Computed values

Ga6NP2As3 (space group Pm), S substituting for N, 1 in 4 by HSE06 -> ΔE_sub -2.0 eV
FeB (space group Cmcm, orthorhombic), Mo_Fe, 1 out of 12 by PBEsol (remark: doubtful: two programs disagree under PBEsol) -> ΔE_sub 0.6 eV
La₂Ni₄GeSb₃ (space group P4̄m2, tetragonal), As_Sb (4-fold site), 1 out of 12 by PBEsol -> ΔE_sub -0.5 eV
K₂VCl₃F (space group Immm, orthorhombic), Br_Cl (next to 1 V), 1 out of 15 by PBEsol (remark: not the ground state) -> ΔE_sub 0.4 eV
GaPSe4 (space group P-1), S substituting for Se (site 2 of 4), 1 in 24 by HSE06+D3(BJ) -> ΔE_sub -0.4 eV
Cd3SSe2 (space group P31m), As substituting for Se (site 2 of 2), 1 in 12 by PET-OMat-S (machine-learned potential) -> ΔE_sub 1.6 eV
Ga₈TeSe₅S₂ (space group Pm, monoclinic), Ge_Ga (site 1 of 8), 1 out of 32 by rVV10 (remark: doubtful) -> ΔE_sub 1.3 eV
NbVMnSe₄ (space group P1, triclinic), Te_Se (next to 1 Mn, 1 Nb and 2 V), 1 out of 16 by PET-OMat-S (machine-learned potential) -> ΔE_sub 0.9 eV
Y5Rh2Au (space group Fmmm), In substituting for Au, 1 in 4 by LDA (remark: doubtful: it includes the strain energy of another functional's geometry) -> ΔE_sub 0.6 eV
MgRh₂PdB (space group P2/m, monoclinic), Au_Pd, 1 out of 6 by r2SCAN -> ΔE_sub 0.4 eV
Ge3SiC4 (space group Pm), Sn substituting for Si, 1 in 4 by PET-OMAD-S (machine-learned potential) -> ΔE_sub 0.9 eV
CsLi₂BaBr₅ (space group P4/mmm, tetragonal), Se_Br (6-fold site), 1 out of 20 by LDA (remark: doubtful: it includes the strain energy of another functional's geometry) -> ΔE_sub 3.3 eV
MgZn3SSe3 (space group Cm), Au substituting for Mg, 1 in 4 by mBEEF (remark: doubtful: it includes the strain energy of another functional's geometry) -> ΔE_sub 4.0 eV
Zr3Zn4Se (space group I4/mcm), N substituting for Se, 1 in 4 by PBEsol -> ΔE_sub 0.1 eV
Ir5Rh3 (space group Cmmm), Pt substituting for Rh (next to 10 Ir and 2 Rh), 1 in 12 by HSE06 (remark: doubtful: it includes the strain energy of another functional's geometry) -> ΔE_sub 0.3 eV
Cu₂MnGeS₄ (space group I4̄2m, tetragonal), Hg_Cu, 1 out of 8 by r²SCAN+rVV10 (remark: doubtful: it includes the strain energy of another functional's geometry) -> ΔE_sub 1.7 eV
Ti2Sn (space group P63/mmc), Co substituting for Sn, 1 in 12 by MACE-MPA-0 (machine-learned potential) -> ΔE_sub 0.4 eV
Cs₂LiPO₄ (space group Cmc2₁, orthorhombic), Na_Li, 1 out of 4 by r²SCAN+D3(BJ)-ATM (remark: doubtful: it includes the strain energy of another functional's geometry) -> ΔE_sub 0.9 eV
Pt₄S₃Se₃Te₂ (space group P1, triclinic), vanadium at the Pt position (next to 5 S and 1 Se), 1 out of 8 by rVV10 -> ΔE_sub -0.9 eV
AgCu₆ (space group R3̄, rhombohedral), In_Ag, 1 out of 4 by PET-OMat-S (machine-learned potential) -> ΔE_sub -0.2 eV
WMoGe2Si2 (space group Amm2), Zr substituting for W, 1 in 6 by HSE06 -> ΔE_sub 0.1 eV
Pt₃In₇ (space group Im3̄m, cubic), Cu_In (4-fold site), 1 out of 28 by HSE06 (remark: doubtful) -> ΔE_sub 1.2 eV
Ga₄AlPSb₄ (space group R3m, rhombohedral), Zn_Ga (site 3 of 4), 1 out of 12 by N12 -> ΔE_sub 0.5 eV
RhSi₂ (space group C2/m, monoclinic), Ni_Rh, 1 out of 12 by PBEsol -> ΔE_sub 0.4 eV